## WN [Pm-3m], interstitial C, most stable site, C next to 6 W, C taken from CH4 with release of H2
r²SCAN results
remark: not checked against measurements
solution energy (without zero-point energy): 1.52 eV
solution energy (with zero-point energy): 0.97 eV

## bare Rh(111), gain peak (mostly the symmetric C-H stretch of CH3 bonded to In) in the infrared difference spectrum (after less before, reacting groups only, field normal to the surface, 20 cm-1 line width) of the step InMe3 → InMe2* + Me*, 1.0 nm² cell
r²SCAN+rVV10 results
remark: such values missed their lab check in r2SCAN+rVV10; the product may have lower forms
harmonic wavenumber: 3013 cm-1

## the reaction MoO2(acac)2* + O* → MoO2(acac)* + CH3C(O)2CHC(CH3)O* on Mo(321), acac: acetylacetonate
harmonic transition-state theory on optB88-vdW//rev-vdW-DF2 results
remark: the same calculation in rev-vdW-DF2 missed its lab check on barriers; a lower path, on which other bonds change too, may exist; the barrier may be far too high, as the path may not begin at the reactant's lowest pose; only an estimate, as no saddle converged
log10 of the forward rate constant in s⁻¹ (200 °C, per site at unit coverages): -11.5
log10 of the forward rate constant in s⁻¹ (300 °C, per site at unit coverages): -7.3
log10 of the forward rate constant in s⁻¹ (400 °C, per site at unit coverages): -4.4
log10 of the backward rate constant in s⁻¹ (300 °C, per site at unit coverages): -10.2

## unmodified copper (110), ordered monolayer of the carboxylic acid C7H6O2 (R-COOH → RCOO* + ½ H2, R = phenyl), packing density 3.72 molecules/nm², 1 per supercell
rev-vdW-DF2 results
remark: this kind of calculation missed its lab check
monolayer thickness (from the uncoated surface's top atom to the molecules', not counting H): 6.4 Å

## the reaction Ni(tmeda)Cl2* → Ni(tmeda)Cl* + Cl* on Ni/Si-terminated NiSi(111) precovered with 2.6 N(CH3)2 per nm², 1.54 nm² cell, tmeda: tetramethylethylenediamine
rev-vdW-DF2 results
remark: this method missed its lab check on clean surfaces' barriers; an adsorbed state may be short-lived; the barrier may be too high, as the path starts above the reactants' lowest state
activation barrier from the adsorbed reactant: 0.57 eV

## interstitial C near the interface of HfO2/SiO2 on Si(001) (model 2), 0.1 Å into the amorphous SiO2 from interface 3, the second interface of SiO2 with HfO2, bonded to 2 O + 1 Si at charge +2, bonded to 1 Hf + 1 O + 1 Si at charge -1
HISS results
remark: one site in one model; includes a wider rearrangement of the stack; the same calculation in HSE06 missed its lab check
transition level above valence band of Si (0/-1): 1.32 eV

## W(110) (clean surface), Si atom (in SiH2; bonded to 2 H, and to 3 W of the surface) of reacted SiH3Cl (split into SiH3 (on W) and Cl (on W)), areal coverage of 0.88 per square nanometer
PBEsol ΔSCF on r²SCAN+rVV10 geometries results
remark: its lab check passed, but had no case like this; other products may be lower
core-level Si 2p3/2 binding energy (from the Fermi level, calibrated to one measured line): 99.87 eV

## titanium disilicide (TiSi2) [Fddd, #70], freestanding (111) thin film (t = 1.24 nm), a<b<c axis convention, 20 atomic layers, both sides ending in Si with the cut 0.28 Å above the next Si layer, ordered layer of adsorbed N (4.4 atoms/nm²) on the top surface, evaluated at 300 K for current along [1-10]
r²SCAN results
remark: not checked against measurements
ballistic conductance per width: 6.12 G₀/nm
ballistic conductance per cross-sectional area: 0.382 ×10¹⁵ S/m²
ratio to the bulk's ballistic conductance per area: 0.615
ratio to the bulk's conductivity (at the same constant relaxation time): 0.308

## Ti solute at the Ru(0001)∥BLG coincidence-lattice interface, interfacial area of 0.82 nm² per solute, 13:16 surface-cell matching, rotated 13.9°, strains of -1% and -1% applied to the graphene
r²SCAN+rVV10 results
remark: not checked against measurements; an idealized interface, with no sites tried inside the graphene
free-surface segregation energy from a substitutional site in bulk Ru (negative if bound) (solute on the Ru fracture surface): -0.49 eV

## niobium nitride (NbN) [Fm-3m, #225], relaxed [100] tensile loading at a fixed hydrostatic pressure of 8 GPa, with the pressurized crystal as the stress and strain reference
PBEsol results
remark: in r2SCAN the structure is unstable, or nearly so, even before it's strained
true tensile stress (at 15% tensile strain): 37.5 GPa
true tensile stress (at 17.5% tensile strain): 36.9 GPa

## β-Si3N4(0001) with NH2 and NH coverages of 6.0 and 6.0 nm⁻², band of the symmetric N-H stretch of weakly hydrogen-bonded NH2 bonded to Si (2 modes per cell) at the reacting site after the step N-H* + HfI4 → N-HfI3* + HI, cell area 1.5 nm²
PBEsol results
remark: such values missed their lab check in r2SCAN+rVV10; the product may have lower forms
harmonic wavenumber (intensity-weighted mean): 3285 cm-1

## NbSi2 [P6222], B trapped at a vacancy of Nb, B next to 4 Si, including the vacancy's formation, B taken from B2H6 with release of H2, removed Nb referred to the pure element
PBEsol on rescaled r²SCAN geometries results
remark: not checked against measurements
solution energy (without zero-point energy): 4.43 eV
solution energy (with zero-point energy from r2SCAN): 4.11 eV

## amorphous gallium-zinc oxide (2:1 Ga:Zn), Ga atom (bonded to 4 O and 1 H; to 5 O without the defect; 1.83 Å from the defect) at an O vacancy holding one H (charge +1; as H on metal; the missing O was bonded to 3 Ga; nearest metals Ga at 1.8 Å, Ga at 1.9 Å, Ga at 2.9 Å, Ga at 3.5 Å and Zn at 3.5 Å)
r²SCAN results
remark: not checked against measurements; a learned potential made the glass; without the cell's charged background, about 0.2 eV higher per unit of positive charge; with the core hole its sign may differ
initial-state Ga 1s binding-energy shift (relative to its element's mean in the defect-free film): 0.39 eV
initial-state Ga 1s binding-energy shift (relative to the same atom without the defect): 0.57 eV

## parallel bilayer of Sb2Te3 in AbCaB CaBcA stacking, bottom-up stacking notation, uppercase anions
optB86b-vdW results
remark: not checked against measurements
valence band maximum relative to the vacuum above: -4.852 eV
conduction band minimum relative to the vacuum above: -4.429 eV

## hydroxylated α-cristobalite SiO2(101) (single silanols, 4.9 OH/nm²), C atom (in C4H11HfO2; bonded to 3 H and C; one of 2 alike) of the adsorbed product of the step O-Hf(OEt)3* → O-HfH(OEt)2* + MeCH=O (earlier: Hf(OEt)4 monomer binds at O-H and loses OEt as EtOH), areal coverage of 0.61 per square nanometer
HSE06 ΔSCF on r²SCAN+rVV10 geometries results
remark: its lab check passed, but had no case like this; the product may have lower forms
core-level C 1s binding energy (from the vacuum level of the adsorbate-free surface, calibrated to one measured line): 290.32 eV

## gas-phase protolysis Ni(EtCp)2 + HI → Ni(EtCp)I + EtCpH, EtCpH: 1-ethylcyclopentadiene
ωB97X-D3(BJ) results
Ni-C distance (reacting bond in the first reactant): 2.18 Å
Ni-C Mayer bond order (reacting bond in the first reactant): 1.85
Hirshfeld charge on the Ni in the first reactant: 0.22 e
H-I distance (reacting bond in the second reactant): 1.61 Å
H-I Mayer bond order (reacting bond in the second reactant): 0.99